DFT results

At the r2SCAN meta-GGA level, oxygen at the arsenic position complexed with beryllium at the aluminum position in cubic aluminum arsenide (charge 0, C3v symmetry, local vibrational mode: the 5th highest of 7, in a phonon gap) (remark: its lab check passed, but had no case like this) shows a harmonic wavenumber of 297 cm-1.
At the r²SCAN+rVV10 level, the band of the free N-H stretch of hydrogen-bonded NH2 bonded to Hf and Si (one mode per cell) at the reacting site after the step N-H* + HfBr4 → N-HfBr3* + HBr on β-Si3N4(0001) covered with NH2 (6.0 nm⁻²) and NH (6.0 nm⁻²) (computational cell 1.5 nm² in area) (remark: such values missed their lab check in r2SCAN+rVV10; the product may have lower forms) shows a harmonic wavenumber of 3434 cm-1 and a harmonic wavenumber with D in place of H of 2513 cm-1.
At the r²SCAN+rVV10 level, the band of the Mo-Cl stretch of Cl bonded to Mo (mixed with the skeletal bend at Mo bonded to Cl, Ge and two O; one mode per cell) at the reacting site after the step Ge-H* + MoO2Cl2 → Ge-MoO2Cl* + HCl on H-terminated Ge(111) (one H per surface Ge atom) (computational cell 1.2 nm² in area) (remark: the product may have lower forms) shows a harmonic wavenumber of 437 cm-1 and a harmonic wavenumber with D in place of H of 437 cm-1.
According to DFT (PBEsol), the band of the bend of OH bonded to two Zn (the higher in wavenumber of 2 such; one mode per cell) at the reacting site before the step O-H* + O-ZnEt* → (O)2Zn* + C2H6 (earlier: ZnEt2 binds at O-H and loses Et as C2H6) on amorphous InGaZnO4 with 6.9 OH/nm² (computational cell 1.2 nm² in area) (remark: such values missed their lab check in r2SCAN+rVV10; one small patch, and a learned potential made the glass) has a harmonic wavenumber of 763 cm-1.